First-principles data

Q: What does DFT-PBEsol give for wurtzite-type Al$_{0.75}$Sc$_{0.25}$N with calcium substituted on 8.33% and titanium on 8.33% of the cation sites (stress-free, Al$_{28}$Sc$_{12}$Ti$_{4}$Ca$_{4}$N$_{48}$ SQS supercell, one configuration) (remark: the same calculation in r2SCAN+rVV10 missed its lab check)?
A: The electromechanical coupling kt² is 21.5 %.